Computed values

r2SCAN+rVV10 run on Si(100)-(2×1) slab fully Cl-capped at the dimers, one Cl per dimer atom, etch step (*Si)GeCl3 + HCl(g) → *SiH + GeCl4(g) (HCl breaking the last Ge-Si back bond; once the site has reacted with 2 Cl2; Ge in place of the reacting Si atom), cell area 1.18 nm² (remark: includes the strain of a crowded layer) finished: bond distance of the new Si–H bond in the final state = 1.47 angstrom